| compound | symmetry | theory | remark | result |
|---|---|---|---|---|
| tetragonal NaNdTiO4 | P4/nmm | DFT-r2SCAN | 4f levels left out | ∂Eg/∂p 23.8 meV/GPa; calculated dE_g/d ln V -2.98 eV; calculated direct band gap deformation potential ∂Eg,dir/∂ln V -3.50 eV; bulk modulus of elasticity 125 GPa |
| rhombohedral C8H12FeK2N12 | R-3 | r2SCAN+rVV10 | - | effective mass of electrons in the (001) plane 10 m_0; electron effective mass along c 3.2 m_0 |
| orthorhombic YAg2Zn | Cmcm | DFT-r2SCAN | - | calculated electronic band gap 0.00 eV |
| trigonal KMgInBr6 | P-31c | r2SCAN+rVV10 | - | effective hole mass parallel to the ab plane 3.9 m_0; c-axis hole effective mass 4.8 m_0 |
| PdIn8Sn2 | C2/m | DFT-r2SCAN | - | Pd–In nearest-neighbor distance 2.80 angstrom; In–Sn nearest-neighbor distance 3.08 angstrom |
| monoclinic SrCu2Zn2 | C2/c | DFT-r2SCAN | - | ρ × λ (worst axis) 17.7 ×10⁻¹⁶ Ω m² |
| orthorhombic NaCeCuTe3 | Cmcm | r2SCAN+SOC | - | VB spin splitting 0.00 meV; valence-band linear Rashba/Dresselhaus spin-splitting coefficient 0.00 eV Å; conduction-band spin splitting Δc 0.00 meV; spin-splitting strength α in the conduction band 0.00 eV Å |
| tetragonal La2MgIr4Si3 | P-4m2 | DFT-r2SCAN | - | partial DOS of La 5d states at EF per eV and La atom 0.96; partial DOS of La 4f states at EF per eV and La atom 0.10; partial DOS of Ir 5d states at EF per eV and Ir atom 0.47; partial DOS of Si 3p states at EF per eV and Si atom 0.56 |
| Y2Pd3GaSi4 | P-4m2 | DFT-r2SCAN | - | single-crystal elastic constant C11 183 GPa; single-crystal elastic constant C12 74.5 GPa; single-crystal elastic constant C13 128 GPa; single-crystal elastic constant C33 162 GPa; single-crystal elastic constant C44 48.8 GPa; single-crystal elastic constant C66 51.5 GPa |
| kalistrontite (potassium strontium sulfate) | - | DFT-r2SCAN | - | S–O nearest-neighbor distance 1.48 angstrom; Sr–O nearest-neighbor distance 2.60 angstrom; K–O nearest-neighbor distance 2.71 angstrom |
| monoclinic RbLiSnTe2 | C2/m | r2SCAN+rVV10 | - | absolute value of eQV_zz/h at the lithium nucleus 0.033 MHz; max. NQR freq. (Li) 0.016 MHz; electric field gradient (EFG) Vzz at tin nuclei -8.22 ×10²¹ V/m²; (Vxx − Vyy)/Vzz at the Sn site 0.54 |
| tetragonal MgZnGeO4 | P4_122 | DFT-r2SCAN | - | single-crystal elastic constant C11 314 GPa; single-crystal elastic constant C12 87.0 GPa; single-crystal elastic constant C13 140 GPa; single-crystal elastic constant C33 248 GPa; single-crystal elastic constant C44 117 GPa; single-crystal elastic constant C66 59.2 GPa |
| Ti2Pt2AlSb | I-42d | DFT-r2SCAN | - | effective mass of electrons in the (001) plane 0.64 m_0; electron effective mass along c 1.2 m_0 |
| tetragonal Ce4NpO10 | I4/mmm | DFT-HSE06 | - | calculated min. direct gap 2.05 eV |
| tetragonal MgRhGe4 | I4/mcm | DFT-r2SCAN | - | reflectivity at 450 nm 57 %; reflectivity at 550 nm 55 %; reflectivity at 633 nm 58 %; reflectivity at 650 nm 58 % |
| orthorhombic ordered Cs0.6Li0.4I | Imm2 | DFT-HSE06 | - | calculated electronic band gap 4.78 eV |